Calculated properties

Task: estimate the PBEsol result for β-silicon nitride (under 2.5 GPa).
Answer: change in volume -1.006 %

Task: estimate the rev-vdW-DF2 result for zinc silicon nitride (space group P-6m2) (under 4 GPa).
Answer: change in volume -5.211 %

Task: estimate the PBE+D3(BJ) result for LiHgB₂C₂ (space group P-3m1) (under 8 GPa).
Answer: change in volume -7.605 %

Task: estimate the PBEsol result for zirconium dioxide (space group P4₂/nmc) (under 1.5 GPa).
Answer: change in volume -0.787 %